Simulation summary

[r2SCAN molecular dynamics] rearranged form of bare monoclinic HfO2(001), then modified (O replaced by 2 Cl: 2.8 per nm²), recoil ejection of Hf from the surface, kick along the outward normal to the Hf atom, which has 4 Hf-O and 2 Hf-Cl bonds to the surface and lies 3.39 Å below the highest atom, 1.06 nm² cell at 0 K, one trajectory after a recoil of 15.22 eV, the departing fragment being the kicked atoms with any ligands that hung on them, less any that have broken away (remark: may be off, as the trajectory didn't conserve energy well): E⊥ of the departing fragment at 192.31 fs = 0.78 eV, E⊥ of the departing fragment at 291.3 fs = 1.04 eV, E⊥ of the departing fragment at 354.3 fs = 0.17 eV, E⊥ of the departing fragment at 405.3 fs = 1.12 eV, E⊥ of the departing fragment at 483.82 fs = 0.95 eV, E⊥ of the departing fragment at 549.82 fs = 0.37 eV